DFT results

Q: What does WC give for the (001) MoCo$_{2}$ surface in Cmcm (4.1 Å thin film)?
A: The net spin moment is 0.22 μB per atom.

Task: estimate the r²SCAN+rVV10 result for the (001) FeNb$_{2}$O$_{6}$ surface in C2/m (6.0 Å thin film).
Answer: net spin moment 0.44 μB per atom